{"formula": "Si: silicon with 3 Au added and 1 Si removed, in charge state −1, structure e5d485", "xc": "DFT-r2SCAN", "energy from the start [eV]": 0.18}